First-principles data

monoclinic Ag2CuSn in P2_1/m, No. 11, biaxial ε∥ = +4.5%, (100) plane by LDA => longest Ag bond length in the first coordination shell 3.366 Å, ε⊥ (normal to the (100) plane) -5.605 %